[r²SCAN molecular dynamics] initially bare W(110), then modified (added O: 14.2 per nm²), recoil ejection of O from the surface, kick along the outward normal to the O atom, which has 3 O-W bonds to the surface and is outermost, 0.85 nm² cell at 0 K, one trajectory after a recoil of 7.217 eV: maximum restoring force on the O atom = 6.11 eV/Å, height gained by the oxygen atom at the force maximum = 0.71 Å, angle between the flight direction and the surface normal as the O comes clear = 15 degrees, E_kin,∥(O) on clearing the surface = 0.02 eV, slab kinetic energy at the moment of O escape = 0.12 eV, greatest atomic displacement in the substrate at the instant the recoiling O escapes = 0.17 Å